Computed values

At the r2SCAN level, Ba2AgPd3Zn4 [C222] (remark: doubtful: the cell and its end members may not have kept one structure) shows a ΔH_mix relative to BaAg2Zn2 (I4/mmm) and BaPd2Zn2 (I4/mmm) of 8.542 meV per atom.
According to r2SCAN+SOC, Ba2Ag3PdZn4 [C222, #21] (remark: doubtful: it includes the strain energy of another functional's geometry) has a ΔH_mix relative to BaAg2Zn2 (I4/mmm) and BaPd2Zn2 (I4/mmm) of 5.520 meV per atom.